{"compound": "amorphous InGaZnO₄ surface bearing 6.9 OH groups per nm²", "system": "reaction O-H* + MoO2Cl2 → O-MoOCl2(OH)*, surface cell area 1.16 nm², p = 10 Pa", "method": "transition-state theory on HSE06-D3(BJ)//r²SCAN+rVV10", "remark": "r2SCAN+rVV10 missed its lab check on sticking probabilities; a lower path may exist; one patch of a glass that a learned potential made; the adsorbed molecule has a nearly broken bond; the product can fall back, so it assumes a further step that takes 1 s; the slab has a lower form; with estimated vibrations", "common logarithm of the net per-site reaction rate in s⁻¹ at 150 °C, competition from other reactions ignored": -2.8, "common logarithm of the net per-site reaction rate in s⁻¹ at 250 °C, competition from other reactions ignored": -1.9, "common logarithm of the net per-site reaction rate in s⁻¹ at 350 °C, competition from other reactions ignored": -1.3, "common logarithm of the net per-site reaction rate in s⁻¹ at 450 °C, competition from other reactions ignored": -2.2}
{"compound": "SiH(NMe2)3 adsorbed on Si(100)-(2×1), with one Cl on each dimer atom", "system": "adsorbed as the whole molecule, 0.85 per square nanometre", "method": "rev-vdW-DF2//r²SCAN+rVV10", "remark": "not checked against measurements; the gap nearly closes, so it's sensitive to the cell and method", "electronic adsorption energy ΔE_ads, exothermic negative [eV]": -0.47}
{"compound": "gaseous SnH2(PMe3)", "system": "name: dihydrido(trimethylphosphine)tin", "method": "CCSD(T)//ωB97X-D3(BJ)", "remark": "not checked against measurements", "IP_vert [eV]": 7.43, "adiabatic ionization potential [eV]": 6.85, "EA (adiabatic, anion made up of loosely associated fragments) [eV]": 0.31, "vertical electron detachment energy of the weakly bound anionic fragment complex [eV]": 1.41}
{"compound": "BrZr", "space_group": "R3̄m, #166", "system": "r2SCAN lattice parameters and atomic positions", "method": "DFT-HSE06", "remark": "without dispersion, so weakly bound layers or chains may lie too far apart; its Fermi surface is small, so slight doping could change this greatly; it has a gap, or nearly one, in some functional, so may be no metal", "mean Fermi velocity vF [×10⁵ m/s]": 1.75}
{"compound": "Al₂O₃ on (001) germanium", "system": "O atom (bonded to 3 Al at 1.77 to 1.83 Å; 2.3 Å into the amorphous Al2O3 from the interface) in a stack", "method": "PBEsol ΔSCF on HSE06 geometries", "remark": "atoms' shifts narrowly missed their lab check; one small model of the interface", "O 1s XPS peak shift towards higher binding energy from the average position inside the amorphous Al₂O₃ [eV]": -0.25, "initial-state ΔBE(O 1s) vs. mean line in the a-Al₂O₃ interior [eV]": -0.31, "final-state screening component of the O 1s XPS shift from the mean line in the bulk-like region of the amorphous Al₂O₃ [eV]": 0.06}
{"compound": "freestanding (111)-oriented HfO₂ thin film 5 cation layers thick, cut from the ferroelectric orthorhombic Pca2_1 phase", "system": "bulk P along [001], H₂O surface density of 3 per 45 Å² on each of the two faces", "method": "one-shot HSE06 on r²SCAN+rVV10 orbitals and geometries", "remark": "not checked against measurements; sensitive to the arrangement of H; the k-mesh can miss a band edge", "ionization energy at the positive polar face [eV]": 5.68, "E_vac − E_VBM at the negative polar surface [eV]": 7.77, "electron affinity χ of the positively poled surface [eV]": 0.91, "electron affinity of the negative polar surface [eV]": 3.01, "calculated E_gap (counting any surface states) [eV]": 4.8}
{"compound": "gaseous SeF6", "system": "name: selenium hexafluoride", "method": "B2GP-PLYP-D3(BJ)//ωB97X-D3(BJ)", "adiabatic electron affinity (EA_a) [eV]": 3.28}
{"compound": "Ca-doped polar orthorhombic (Pca2_1) HfO₂ with Ca on 3.12% of cation sites, compensating vacancies on 1.56% and uncompensated vacancies on 1.56% of the O sites", "system": "cell relaxed to zero stress, single Hf₃₁CaO₆₂ SQS, all units switched together via the tetragonal structure", "method": "HSE06 on r²SCAN+rVV10 geometries", "remark": "not checked against measurements", "energy barrier for polarization reversal [meV per formula unit]": 67.3}
{"compound": "amorphous InGaZnO_x (In/Ga/Zn molar ratio 4/2/3)", "system": "Zn atom (bonded to 4 O; 3.89 Å from the defect) at an O vacancy (charge 0; the missing O was bonded to 3 In and 1 Zn; nearest metals In at 1.8 Å, Zn at 1.8 Å, In at 2.5 Å, In at 3.1 Å and Zn at 3.6 Å)", "method": "LAK on r²SCAN geometries", "remark": "such values missed their lab check; a learned potential made the glass", "⁶⁷Zn quadrupolar coupling constant C_Q [MHz]": 34.0}
{"compound": "gas-phase reaction SeH(SH) → SeH + SH", "method": "PBE0-D3(BJ)", "remark": "not checked against measurements", "bond strength as the dissociation enthalpy at T = 298 K [kJ/mol]": 239.3, "ΔrS(298 K, 1 bar) [J/(mol K)]": 124}
{"compound": "clean (111) surface of copper", "system": "full inhibitor layer of 1,3-diisopropylimidazol-2-ylidene (bound by IiPr → IiPr*), grafting density 1.3 molecules/nm², 1.48 nm² simulation cell", "method": "r²SCAN+rVV10", "work function [eV]": 2.71}
{"compound": "transition state for conversion of PtCl₂(CO)₂ and CH₃OH into Pt(CH₃O)Cl(CO)₂ and HCl by homogeneous vapor-phase protonolysis", "system": "singlet pathway, elementary step 1 of 2", "method": "ωB97X-D3(BJ)", "magnitude of the imaginary wavenumber [cm^-1]": 137, "net Hirshfeld charge on the first reactant moiety [e]": -0.08}
{"compound": "GaN in the B4 (wurtzite) structure", "system": "(0001) film, +3% biaxial strain, single-domain", "method": "r²SCAN+rVV10", "remark": "not checked against measurements", "stiffness matrix element C11 [GPa]": 311, "stiffness matrix element C12 [GPa]": 91, "stiffness matrix element C13 [GPa]": 86, "stiffness matrix element C33 [GPa]": 343, "stiffness matrix element C44 [GPa]": 101}
{"compound": "SiCl3I adsorbed on Co/Si-terminated CoSi(100)", "method": "optB88-vdW//rev-vdW-DF2", "remark": "the same calculation in rev-vdW-DF2 missed its lab check", "adsorbate binding energy (negative = attractive) [eV]": -1.08, "E_f (vs. HCl(g), SiH₄(g), HI(g), H₂(g)) [eV]": -4.17}
{"compound": "Ru(0001), with a quarter layer of O in hcp hollows (2×2)", "system": "surface Ru atom (bonded to O and 9 Ru, and to Cl of the adsorbate; 1.1 Å below the adsorbate-free surface's top heavy atom; one of 2 alike) beside reacted MoO2Cl2 (split into ClMoO2 (on O and Ru) and Cl (on Ru)), coverage 0.99 per nm²", "method": "r²SCAN+rVV10", "remark": "other products may be lower", "internuclear distance of the ruthenium-oxygen bond [Å]": 2.02, "smallest bonded Ru–Ru distance [Å]": 2.58, "largest bonded Ru–Ru distance [Å]": 2.84, "d(Ru–Cl_ads) [Å]": 2.44}
{"compound": "bixbyite In2O3", "space_group": "Ia-3", "system": "Cu on In's site, charge -1, spin 1/2, on the In site with 6 O at a mean 2.19 Å, about C2 symmetry, nucleus: O with 3 In at 2.07 to 2.14 Å, 2.43 Å from the atom with the most spin, mean of 2 alike", "method": "DD-PBE0 on HSE06 geometries", "remark": "the sign means little, as η is near 1", "¹⁷O quadrupole coupling constant [MHz]": 2.57}